Simulation summary

In3GaSe2TeS (P31m) by PBE+D3(BJ) → E_form -0.44 eV per atom
MgZnO2 (P3m1), (11-20) surface, 9.8 Å film by DFT-LDA → ionization potential 6.10 eV
Co2LiCuO8 (Immm) by GGA-PBEsol → calculated energy gap 0.00 eV
InP (Imm2), Se substituting for P, under -1.2% of biaxial strain in the (110) plane, 1 in 16 by PET-OMAD-S (machine-learned potential) → energy of substitution -0.54 eV